Calculated properties

crystal & system & method & remark & binding energy E$_b$ referenced to an isolated H atom, positive for a bound state, with the defect charge unchanged at +2 [eV] & binding energy E$_b$ referenced to an isolated H atom, positive for a bound state, with the defect charge unchanged at +1 [eV] \\
\hline
C on O's site with added H near the interface of amorphous Al2O3 on amorphous InGaZnO4 & 1.2 Å into the amorphous InGaZnO4 from interface 1 & HSE06 hybrid DFT & one site in one model; includes a wider rearrangement of the stack; the passivant doesn't stay bonded at the defect; not checked against measurements & 2.73 & 2.85 \\